Calculated properties

compound & space group & method & atomic volume [Å³ per atom] \\
\hline
ZrSiCSn & R3m & rev-vdW-DF2 & 17.6 \\